Simulation summary

Compound	Theory	Remark	Result
a-Hf-Al-La-Zr-O (cation ratio Hf:Al:La:Zr = 63:21:8:8)	r2SCAN with HSE06's shift	a learned potential made the glass	calculated Tauc optical gap 5.56 eV; RI at 633 nm 2.022
a-Si-Na-B-O (cation ratio Si:Na:B = 51:28:21)	r2SCAN with HSE06's shift	a learned potential made the glass	calculated Tauc optical gap 6.52 eV; RI at 633 nm 1.477
amorphous Ta83Hf10Al7 oxide	r2SCAN with HSE06's shift	a learned potential made the glass	calculated Tauc optical gap 4.70 eV; RI at 633 nm 2.090
a-Si-Ba-O (cation ratio Si:Ba = 62:38)	r2SCAN with HSE06's shift	a learned potential made the glass	calculated Tauc optical gap 6.14 eV; RI at 633 nm 1.635
a-Sn-Al-In-O (cation ratio Sn:Al:In = 49:40:11)	r2SCAN with HSE06's shift	a learned potential made the glass	calculated Tauc optical gap 2.93 eV; RI at 633 nm 1.947
a-HZO (Hf:Zr = 85:15)	r2SCAN with HSE06's shift	a learned potential made the glass	calculated Tauc optical gap 5.32 eV; RI at 633 nm 2.108
a-Ge-Zn-O (cation ratio Ge:Zn = 68:32)	r2SCAN with HSE06's shift	a learned potential made the glass	calculated Tauc optical gap 3.63 eV; RI at 633 nm 1.782
amorphous Ti54La46 oxide	r2SCAN with HSE06's shift	a learned potential made the glass	calculated Tauc optical gap 4.46 eV; RI at 633 nm 2.171
a-Nb-Te-O (cation ratio Nb:Te = 43:57)	r2SCAN with HSE06's shift	a learned potential made the glass	calculated Tauc optical gap 3.59 eV; RI at 633 nm 2.179
a-Hf-Sc-O (cation ratio Hf:Sc = 69:31)	r2SCAN with HSE06's shift	a learned potential made the glass	calculated Tauc optical gap 5.50 eV; RI at 633 nm 2.089
amorphous Hf oxynitride with 44% N	r2SCAN with HSE06's shift	a learned potential made the glass	calculated Tauc optical gap 3.28 eV; RI at 633 nm 2.422
amorphous Si-doped La2O3 (11 cation % Si)	r2SCAN with HSE06's shift	a learned potential made the glass	calculated Tauc optical gap 5.01 eV; RI at 633 nm 2.035
a-Y25.1Zr12.9O58.9N3.1	r2SCAN with HSE06's shift	a learned potential made the glass	calculated Tauc optical gap 4.15 eV; RI at 633 nm 2.083
a-Hf-Mg-Zr-O (cation ratio Hf:Mg:Zr = 50:28:22)	r2SCAN with HSE06's shift	a learned potential made the glass	calculated Tauc optical gap 5.37 eV; RI at 633 nm 2.030
a-Ti-Hf-Al-O (cation ratio Ti:Hf:Al = 63:26:11)	r2SCAN with HSE06's shift	a learned potential made the glass	calculated Tauc optical gap 4.13 eV; RI at 633 nm 2.244
amorphous Mg/P-doped Al2O3 (13 cation % Mg and 9 cation % P)	r2SCAN with HSE06's shift	a learned potential made the glass	calculated Tauc optical gap 5.56 eV; RI at 633 nm 1.640
a-Ta-Bi-O (cation ratio Ta:Bi = 57:43)	r2SCAN with HSE06's shift	a learned potential made the glass	calculated Tauc optical gap 4.07 eV; RI at 633 nm 2.254
a-Si20.5Al12.3Ca4.1Mg4.1O41.2N17.7	r2SCAN with HSE06's shift	a learned potential made the glass	calculated Tauc optical gap 5.25 eV; RI at 633 nm 1.728
amorphous Hf/Ta-doped ZrO2 (12 cation % Hf and 8 cation % Ta)	r2SCAN with HSE06's shift	a learned potential made the glass	calculated Tauc optical gap 5.02 eV; RI at 633 nm 2.192
amorphous Y45Hf29Zr26 oxide	r2SCAN with HSE06's shift	a learned potential made the glass	calculated Tauc optical gap 5.30 eV; RI at 633 nm 2.065
amorphous Hf73Al21Nb6 oxide	r2SCAN with HSE06's shift	a learned potential made the glass	calculated Tauc optical gap 4.65 eV; RI at 633 nm 2.056
a-(Al0.56Sc0.28La0.16)2O3	r2SCAN with HSE06's shift	a learned potential made the glass	calculated Tauc optical gap 5.92 eV; RI at 633 nm 1.870
amorphous antimony-tellurium-selenium (30 at.% Sb, 38 at.% Te and 32 at.% Se)	r2SCAN with HSE06's shift	a learned potential made the glass; this method failed a lab check: Tauc gap, between like materials	calculated Tauc optical gap 0.855 eV
amorphous Y-doped HfO2 (23 cation % Y)	r2SCAN with HSE06's shift	a learned potential made the glass	calculated Tauc optical gap 5.45 eV; RI at 633 nm 2.062
a-(Ti0.62Zr0.38)O2	r2SCAN with HSE06's shift	a learned potential made the glass	calculated Tauc optical gap 4.16 eV; RI at 633 nm 2.344
amorphous germanium-tellurium (35 at.% Ge and 65 at.% Te)	r2SCAN with HSE06's shift	a learned potential made the glass; this method failed a lab check: Tauc gap, between like materials	calculated Tauc optical gap 0.382 eV
amorphous Sn37Al25In21W17 oxide	r2SCAN with HSE06's shift	a learned potential made the glass	calculated Tauc optical gap 3.60 eV; RI at 633 nm 1.978
a-Si27.4Ca11.8O49.3N11.6	r2SCAN with HSE06's shift	a learned potential made the glass	calculated Tauc optical gap 5.78 eV; RI at 633 nm 1.671
a-Si-Zn-P-O (cation ratio Si:Zn:P = 54:34:12)	r2SCAN with HSE06's shift	a learned potential made the glass	calculated Tauc optical gap 5.25 eV; RI at 633 nm 1.561
amorphous Zr54La31Hf15 oxide	r2SCAN with HSE06's shift	a learned potential made the glass	calculated Tauc optical gap 5.20 eV; RI at 633 nm 2.129
amorphous gallium-germanium-selenium (19 at.% Ga, 38 at.% Ge and 43 at.% Se)	r2SCAN with HSE06's shift	a learned potential made the glass; this method failed a lab check: Tauc gap, between like materials	calculated Tauc optical gap 0.759 eV
amorphous Sn72Zr28 oxide	r2SCAN with HSE06's shift	a learned potential made the glass	calculated Tauc optical gap 3.24 eV; RI at 633 nm 2.072